Simulation summary

formula; space group; system; theory; remark; γ_surf [J m-2]
KFe2As2; I4/mmm; (101) surface, 3.6 Å film; revPBE; doubtful: it includes the strain energy of another functional's geometry; 0.67